DFT results

Task: estimate the r²SCAN result for cubic Sc6SiGeC2 in #225 (biaxial ε_∥ = -1.6%, (001) plane).
Answer: density 3.885 g/cc, mean NN distance 2.367 Å, shortest bond length from Si to its first coordination sphere 3.079 Å, maximum distance from Si to its first-shell neighbors 3.112 Å and strain perpendicular to the (001) plane 0.467 %

Task: estimate the r²SCAN result for tetragonal Pt2FePd5 in #139.
Answer: density 13.76 g/cc, mean NN distance 2.749 Å, cell length a 5.499 Å, length of lattice vector c 7.810 Å, Pd–neighbour distance averaged over the 12 closest atoms 2.753 Å and Fe–neighbour distance averaged over the 12 closest atoms 2.753 Å

Q: What does r²SCAN give for tetragonal NbV3Ni4 in #107?
A: The density is 7.999 g/cc, the mean NN distance is 2.463 Å, the cell length a is 4.248 Å, the length of lattice vector c is 11.06 Å, the Nb–neighbour distance averaged over the 14 closest atoms is 2.741 Å and the V–neighbour distance averaged over the 14 closest atoms is 2.723 Å.

Q: What does r²SCAN give for monoclinic BeAg2I3Br in #8?
A: The density is 4.769 g/cc, the mean NN distance is 2.459 Å, the cell length a is 9.295 Å, the b is 8.980 Å, the length of lattice vector c is 7.247 Å and the cell angle beta (conventional cell) is 127.9 °.

Q: What does rVV10 give for Mo5S2Se6Te2 in P3m1?
A: The density is 6.500 g/cc, the mean NN distance is 2.577 Å, the cell length a is 3.373 Å, the length of lattice vector c is 33.01 Å and the avg. 1NN shell distance (Mo site) is 2.579 Å.

Q: What does HSE give for tetragonal ZnSc2ZrN4 in #82?
A: The density is 4.460 g/cc, the mean NN distance is 2.079 Å, the cell length a is 4.841 Å, the length of lattice vector c is 9.613 Å and the average distance from the Zr site to its 4 nearest neighbors is 2.067 Å.

Task: estimate the r²SCAN result for tetragonal TaPdZn2 in #123.
Answer: density 11.69 g/cc, mean NN distance 2.663 Å, cell length a 2.904 Å, length of lattice vector c 7.040 Å and average distance from the Ta site to its 12 nearest neighbors 2.831 Å

Task: estimate the HSE result for MgCdZn5Se7 in R3m.
Answer: density 4.943 g/cc, mean NN distance 2.491 Å, cell length a 4.093 Å, length of lattice vector c 70.62 Å and average distance from the Se site to its 4 nearest neighbors 2.513 Å